At the HSE06 level, As at an interstitial site in indium gallium zinc oxide (ZnInGaO$_{4}$) (R3m, #160) (remark: this charge state isn't settled) shows a distance from the As atom to its nearest neighbour, O (charge +3) of 1.80 Å and a distance from the As atom to its nearest neighbour, O (charge +1) of 1.82 Å. At the transition-state theory on rev-vdW-DF2//r²SCAN+rVV10 level, the reaction MoO2Cl2 → MoOCl2* + O* at a full inhibitor layer of CF3COOH (bound by CF3COOH → C2OF3* + O* + ½ H2; 3.9 per nm²) on bare molybdenum(110) (10 Pa gas pressure, 1.54 nm² cell) (remark: not checked against measurements; its electronic state is in doubt; the product can fall back, so it assumes a further step that takes 1 s; with estimated vibrations) shows a log10 of the net rate per site in s⁻¹, ignoring competing reactions (250 °C) of -3.7, a log10 of the net rate per site in s⁻¹, ignoring competing reactions (400 °C) of -6.1 and a log10 of the net rate per site in s⁻¹, ignoring competing reactions (550 °C) of -7.5. At the transition-state theory on ωB97M-V//r²SCAN+rVV10 level, the reaction AsH3 → AsH2* + H* (opening one of the surface's Si-Si bonds) on silicon (100) surface, 2×1 dimer reconstruction, with one chlorine atom on each dimer atom (10 Pa gas pressure, 1.18 nm² cell) (remark: r2SCAN+rVV10 missed its lab check on sticking probabilities; with estimated vibrations) shows a log10 of the rate constant of the reaction from the adsorbed state in s⁻¹ (250 °C) of -10.4. At the RPBE + a Boltzmann size-effect model level, Heusler Pd2ScAl (Fm-3m) (averaged over orientations, single crystal with fully diffuse surfaces) (remark: not checked against measurements; its bulk resistivity comes from a calculation that missed its lab check; the lattice has imaginary phonons at 295 K in one or more functionals) shows a thin-film resistivity at 295 K (5 nm thick) of 32.4 μΩ cm, a thin-film resistivity at 295 K (10 nm thick) of 26.7 μΩ cm, a thin-film resistivity at 295 K (20 nm thick) of 23.9 μΩ cm and a thin-film resistivity at 295 K (50 nm thick) of 22.4 μΩ cm. At the transition-state theory on rev-vdW-DF2//r²SCAN+rVV10 level, MoOCl4 adsorbed on (2×2) oxygen-covered Ru(0001) surface (¼ ML in threefold hcp sites) (10 Pa gas pressure, 1.01 nm² cell) (remark: not checked against measurements) shows a log10 of the equilibrium fractional coverage by the intact molecule, ignoring reactions (250 °C) of 0.0. According to r²SCAN+rVV10, a freestanding (111)-oriented monoclinic ZrO$_{2}$ (P21/c) thin film with a thickness of 5 cation layers (49 Å² surface cell, 4 × (one O swapped for 2 F) on each of the top and bottom faces) (remark: not checked against measurements) has a change from the bulk in the spacing between cation layers 1 and 2 (counted from the surface, mean of both faces) of 2.8 % and a change from the bulk in the spacing between cation layers 2 and 3 (counted from the surface, mean of both faces) of 0.0 %. According to r²SCAN+rVV10, pyridine adsorbed on α-cristobalite SiO2(101) with 4.9 single silanols per nm² (coverage 0.61 × 10¹⁴ cm⁻², molecular state) has a shortest hydrogen bond (O-H···N, from the surface's H to the acceptor) of 1.60 Å. At the ωB97X-D3(BJ) level, the reactant complex of the gas-phase ligand exchange Rh(CH2CHCH2)3 + AlH(CH3)2 → RhH(CH2CHCH2)2 + Al(CH2CHCH2)(CH3)2 (singlet) shows an entropy at 298 K and 1 bar relative to the separated reactants of -199.3 J/(mol K), a Rh-Al distance (additional bond between the two reactants) of 2.79 Å, a Rh-Al Mayer bond order (additional bond between the two reactants) of 0.18 and a total Hirshfeld charge on the first reactant's atoms of 0.37 e.